Calculated properties

With AMSET in r²SCAN, we obtain for Zn26SnO27 (space group F-43m) (temperature: 300, carriers: electrons, doping: 19) a μ_n at room temperature from AMSET of 11 cm²/Vs, an AMSET-predicted Seebeck coefficient α at room temperature for 10¹⁹ cm⁻³ electron doping of -441 μV K⁻¹ and a peak n-type thermoelectric power factor S²σ at room temperature from AMSET of 29.6 μW/(cm K²).